First-principles data

formula & system & method & remark & segregation energy from a substitutional site in bulk HfO2 (negative if bound) [eV] \\
\hline
La in place of Hf at the (-111) twin boundary in m-HfO2 & substituting on the most open Hf site, charge -1, one solute atom per 1.32 nm² & r²SCAN & not checked against measurements; no finite-size charge correction; the two grains differ in potential & -0.67 \\